Calculated properties

crystal & space group & system & theory & remark & result \\
\hline
fluorite calcium difluoride & - & La-for-Ca substitution next to a Ca monovacancy ($\mathrm{La_{Ca}}$–$\mathrm{V_{Ca}}$) & HSE06 & the host may rearrange around La_Ca–v_Ca(+2); a lower state of La_Ca–v_Ca(+2) may be missing; the host may rearrange around v_Ca(+1); a lower state of v_Ca(+1) may be missing & binding energy E$_{b}$ (positive if bound) for Fermi level at the host's own trapped hole's level -0.09 eV \\
monoclinic Ca$_{3}$Ge$_{2}$As$_{4}$ & P2$_{1}$/c & N-for-As substitution ($\mathrm{N_{As}}$), site 4e at 0.03 0.69 0.22, in the growth that favours it most & r2SCAN with HSE06 band edges & - & midgap formation energy 1.57 eV \\
rhombohedral Sn$_{3}$Te$_{4}$(01$\bar{1}$2) & R$\bar{3}$m & terminated by Sn over 2 Te & r2SCAN+rVV10 & - & E$_{vac}$ − E$_{F}$ 4.63 eV \\
orthorhombic Ba$_{2}$In$_{5}$P$_{5}$ & Pnma & C-for-P substitution ($\mathrm{C_{P}}$), site 4c at 0.3 0.25 0.12 & r2SCAN+rVV10 with HSE06 band edges & - & (-/0) acceptor level above the valence band 0.03 eV; (-/0) acceptor level below the conduction band 0.83 eV \\
orthorhombic YRhB$_{4}$(010) & Pbam & terminated by 2 B over Y & r²SCAN & - & specific surface energy 2.85 J/m^2 \\
cubic ordered InAs$_{0.25}$P$_{0.75}$ & P$\bar{4}$3m & Ge-for-P substitution ($\mathrm{Ge_{P}}$) & HSE06 & - & full width at half maximum of the emission band at 300 K for electron capture at charge 0 0.28 eV \\
Ti2AlN & P63/mmc & (10-10) surface, ending in half a plane of N over Ti2Al & r²SCAN & - & specific surface energy 2.42 J/m^2 \\
monoclinic BaIn$_{2}$O$_{4}$ & P2$_{1}$/m & N-for-O substitution ($\mathrm{N_{O}}$), site 2e at 0.15 0.25 0.07 & r2SCAN with HSE06 band edges & further charges may be stable & unpaired-electron count n$_{unp}$ at a net charge of +3 2; unpaired-electron count n$_{unp}$ at a net charge of 0 1; unpaired-electron count n$_{unp}$ at a net charge of -1 0.00 \\
triclinic CuZn$_{3}$InS$_{5}$ & P1 & In monovacancy ($\mathrm{V_{In}}$), site 1a at 0.5 0.06 0.8, in the growth that favours it most & r2SCAN with HSE06 band edges & further charges may be stable & midgap formation energy 1.76 eV \\
tetragonal ordered Cd$_{0.5}$Zn$_{0.5}$Te & P$\bar{4}$m2 & excess electron self-trapped as a small polaron & r2SCAN+rVV10 & no self-trapped carrier was found & trapping energy 0.00 eV \\
Ag2GeSeS2 & Cmc21 & (100) surface, ending in Ag over S & r²SCAN & - & azimuthally averaged tensile surface stress -0.4 N/m \\
FePO4 & Cmcm & (010) surface, ending in half a plane of Fe over 2 O & r2SCAN+U & - & outward relaxation of surface Fe atoms relative to the slab center -1.49 Å \\
monoclinic C$_{14}$H$_{14}$Cl$_{2}$N$_{4}$Pb(100) & P2/c & terminated by half a plane of Cl over half a plane of Pb, H, half a plane of Cl and C & r2SCAN+rVV10 & - & theoretical surface bandgap E$_{g}$ 1.69 eV \\
orthorhombic GeS2 & Fdd2 & Sb on Ge's site, site 16b at 0.12 0.11 0.27, in the growth that favours it most & r2SCAN+rVV10 with HSE06 band edges & - & midgap formation energy 1.31 eV \\
cubic Sr$_{6}$ZrO$_{8}$ & Fm$\bar{3}$m & O self-interstitial ($\mathrm{O_{i}}$), in the growth that favours it most & r2SCAN with HSE06 band edges & - & formation energy E$_{f}$ of the defect with charge +1 for a Fermi level at the top of the valence band 0.55 eV; formation energy E$_{f}$ of the defect with charge 0 for a Fermi level at the top of the valence band 1.31 eV; formation energy E$_{f}$ of the defect with charge -1 for a Fermi level at the top of the valence band 4.27 eV; formation energy E$_{f}$ of the defect with charge -2 for a Fermi level at the top of the valence band 7.78 eV \\
orthorhombic CuHg$_{2}$AlTe$_{4}$(010) & Pmn2$_{1}$ & terminated by Hg$_{2}$Te$_{2}$ over CuAlTe$_{2}$ & r2SCAN+rVV10 & - & theoretical surface bandgap E$_{g}$ 0.52 eV \\
monoclinic Ba$_{2}$TiS$_{4}$ & P2$_{1}$/m & N-for-S substitution ($\mathrm{N_{S}}$), site 4f at -0.01 0.01 0.72 & r2SCAN+rVV10 with HSE06 band edges & - & zero-phonon transition energy for electron capture by the q = 0 defect 2.40 eV; lattice relaxation energy for electron capture by the 0 charge state 0.74 eV; ⟨ħω⟩ (e⁻ capture, initial q = 0) 41 meV; classical electron capture barrier for charge state 0 0.93 eV; emission peak energy for radiative electron capture in charge state 0 1.66 eV; full width at half maximum of the emission band at 300 K for electron capture at charge 0 0.51 eV \\
Al4TiO8 & C2/m & (001) surface, ending in O over Al & r²SCAN & - & outward relaxation of surface O atoms relative to the slab center -0.10 Å \\
GdBi2O4Cl & P4/mmm & (114) surface, ending in BiO2 over GdCl, from the bulk band edges & r²SCAN & - & electron affinity 3.91 eV \\
monoclinic ordered Hf$_{0.5}$Zr$_{0.5}$O$_{2}$ & Pc & Sc-for-Hf substitution next to a Si-for-Hf substitution ($\mathrm{Sc_{Hf}}$–$\mathrm{Si_{Hf}}$), an ordered alloy & r²SCAN & some electrons of Sc_Hf–Si_Hf(-3) may be the host's own; some electrons of Si_Hf(-2) may be the host's own & binding energy E$_{b}$ (positive if bound) for $\mathrm{Sc_{Hf}}^{-}$ + $\mathrm{Si_{Hf}}^{2-}$ ⇌ ($\mathrm{Sc_{Hf}}$-$\mathrm{Si_{Hf}}$)$^{3-}$ -0.13 eV \\
monoclinic CaGe$_{2}$O$_{5}$(10$\bar{1}$) & - & terminated by half a plane of GeO$_{2}$ over O, from the bulk band edges & r²SCAN & - & electron affinity 3.65 eV \\
monoclinic Ge$_{2}$SiS$_{4}$ & P2$_{1}$/c & F-for-S substitution ($\mathrm{F_{S}}$), site 4e at 0.25 0.54 0.41 & r2SCAN+rVV10 with HSE06 band edges & further charges may be stable & (-/+) transition level above the valence band 2.00 eV; (-/+) transition level below the conduction band 1.04 eV \\
cubic Laves phase HfW$_{2}$(111) & - & terminated by Hf over 3 W & r²SCAN & - & E$_{vac}$ − E$_{F}$ 2.89 eV \\
monoclinic Ba$_{6}$AsP$_{2}$ & C2/m & - & r2SCAN+rVV10 & - & layer exfoliation energy 37.0 meV/Å^2; energy cost per atom of exfoliating a layer 235 meV/atom; single-layer electronic density of states at the Fermi energy 0.76 per eV per atom; work function W of the 2D sheet 2.89 eV; net magnetisation M of the isolated layer 2.72 μB per formula unit \\
rhombohedral Sr$_{2}$P & R$\bar{3}$m & - & r2SCAN+rVV10 & - & formation energy -1.01 eV atom⁻¹ \\
Ca2Au2Pb & P4/mbm & (100) surface, ending in Pb over Au and, on the other side, ending in Au over Ca & r²SCAN & - & mean E$_{surf}$ 0.82 J/m^2; half the trace of the mean surface stress tensor (tensile positive) 1.1 N/m \\
orthorhombic K$_{2}$LiAlP$_{2}$ & Ibam & C-for-P substitution ($\mathrm{C_{P}}$) & r2SCAN with HSE06 band edges & - & full width at half maximum of the emission band at 300 K for electron capture at charge 0 0.34 eV \\
triclinic C$_{2}$H$_{5}$KN$_{3}$O$_{3}$PS$_{2}$(001) & P$\bar{1}$ & terminated by H over HS & r2SCAN+rVV10 & - & outward relaxation of surface H atoms relative to the slab center 0.00 Å \\
anti-bixbyite trimagnesium diphosphide & - & interstitial Li ($\mathrm{Li_{i}}$), in the growth that favours it most & r2SCAN with HSE06 band edges & - & midgap formation energy -0.60 eV \\
cuprite-type argentous oxide(111) & - & terminated by O over 4 Ag & r²SCAN & - & specific surface energy 0.54 J/m^2 \\
orthorhombic ordered Hg$_{0.25}$Zn$_{0.75}$S(010) & Pmn2$_{1}$ & terminated by Zn$_{2}$S$_{2}$ over S, from the bulk band edges & HSE06 & - & ionization energy 6.62 eV \\
monoclinic ordered Cs$_{0.4}$Rb$_{0.6}$Br & C2/m & Br monovacancy ($\mathrm{V_{Br}}$), site 2d at 0 0.5 0.5 & HSE06 & - & (0/+) donor level above the valence band 4.88 eV; (0/+) donor level below the conduction band 0.32 eV \\